Calculations on Ge8S3Se3Te2 [Cm] with rVV10 yield an average volume per atom of 26 Å3/atom.
With rMS-RPBEl, we obtain for Ca5Mg [P4/mmm] (remark: doubtful: it includes the strain energy of another functional's geometry) a heat of formation of 0.0 eV per atom.
With r²SCAN, we obtain for Au5PtZn2 [R-3m] (well-separated dopants) a density of electronic states g(E) within roughly 0.4 eV on either side of the Fermi level of 0.332 states/eV per atom.
With MACE-MPA-0 (machine-learned potential), we obtain for a Fe atom occupying an Ir lattice site (site 5 of 5) in Ir7Nb5 [Pmm2] (1 of 14 replaced) an energy of substitution of 1.0 eV.
Calculations on LaRhScSi2(100) surface [I-4m2] (thickness t = 6.2 Å) with vdW-DF (remark: doubtful: it includes the strain energy of another functional's geometry) yield an E_surf of 1.6 J/m^2.
With HISS, we obtain for a (001)-oriented slab of Ge3Zr (about 10 Å thick, with hafnium in place of the outermost zirconium) a theoretical band gap of 0.0 eV.
With LDA, we obtain for a neutral In vacancy (site 2 of 4) in AsIn7Sb6 [I-4m2] (28-atom supercell, referenced to the pure elements) (remark: doubtful: it includes the strain energy of another functional's geometry) a formation enthalpy of 2.8 eV.
Calculations on a two-dimensional structure of Bi4GeSnTe8 [P2/m] (N = 2 layers) with rVV10 yield a theoretical direct band gap of 0.557 eV.
With GGA-PBEsol, we obtain for InZnVF6 [P312] (remark: without LO-TO splitting) a highest phonon wavenumber at q = 0 (without LO–TO splitting) of 486 cm⁻¹.
Calculations on BaCuScTe3 [P21/m] with HSE yield a theoretical maximum gap around the Fermi energy of 0.856 eV and a theoretical energy of the lowest unoccupied state relative to the highest occupied state of 0.856 eV.
Calculations on N3ScY2 [Cmc21] with MACE-MPA-0 (machine-learned potential) (remark: doubtful) yield a heat of formation of -1.7 eV per atom.
Calculations on IrRh2(001) surface [I41/amd] (thickness t = 11.4 Å) with r²SCAN yield an E_surf of 3.0 J/m^2.